Computed values

When Rb3Na3Gd2Br12 [P1] is calculated with r²SCAN+rVV10 (remark: the crystal is unstable), the oxidation potential vs. Na metal is 3.45 V, the reduction potential vs. Na is 1.23 V and the width of the electrochemical stability window vs. Na is 2.22 V.
When Y₂Ni₃Rh [R-3m] is calculated with r²SCAN, the formation energy from the elements is -0.49 eV/atom.
When VCl₃ [P-1] is calculated with r²SCAN+U, the maximum local magnetic moment is 1.75 Bohr magnetons, the spontaneous magnetization is 0.00 T and the ferromagnetic stabilization energy relative to the lowest competing magnetic order is -1.4 meV per magnetic atom.
We ran r²SCAN on PtIn [C2/m] and found that its formation energy from the elements is -0.57 eV/atom.
We ran r²SCAN on CaRh₂Zn₃ [P6/mmm] and found that its V/N is 16.9 Å³/atom.
When ZnMn2N2 [I4/mmm] is calculated with r²SCAN, the V/N is 10.8 Å³/atom.
We ran r²SCAN+rVV10 on Eu₂PO₃N [P-3m1] and found that its formation energy from the elements is -2.46 eV/atom.
When MnFe₂GaO₄(OH)₄ [P2₁] is calculated with r²SCAN, the maximum local magnetic moment is 3.81 Bohr magnetons, the spontaneous magnetization is 0.00 T and the ferromagnetic stabilization energy relative to the lowest competing magnetic order is -191 meV per magnetic atom.
When KPdH₂ [P4/mmm] is calculated with r²SCAN, the formation energy from the elements is -0.27 eV/atom.
When FeSi₂ [C2/m] is calculated with r²SCAN, the maximum local magnetic moment is 0.15 Bohr magnetons, the spontaneous magnetization is 0.04 T, the magnitude of the spin polarisation P at the Fermi energy is 54 % and the ferromagnetic stabilization energy relative to the lowest competing magnetic order is 0.0 meV per magnetic atom.
When Ag₂Co₂SnS₅ [C2] is calculated with r²SCAN, the maximum altermagnetic spin splitting is 0.23 eV, the average altermagnetic spin splitting is 0.059 eV and the E(lowest non-altermagnetic order) − E(lowest altermagnetic order) is 7.1 meV per magnetic atom.
When perovskite CrPuO₃ is calculated with r²SCAN+U, the maximum local magnetic moment is 4.40 Bohr magnetons, the spontaneous magnetization is 0.00 T and the ferromagnetic stabilization energy relative to the lowest competing magnetic order is -46 meV per magnetic atom.